First-principles data

| formula | system | method | remark | stable defect charge at EF − EV = 0, with EV that of GaN [e] | stable charge state for the Fermi level at the GaN conduction band minimum [e] |
|---|---|---|---|---|---|
| Ga dangling bond back-bonded to three N atoms near the interface of SiO2 on the polar faces of GaN | 0.7 Å into the GaN from interface 1, the Ga face, (0001), of GaN against SiO2 | DFT-HSE06 | one site in one model; shallow levels aren't counted | 1 | 0.00 |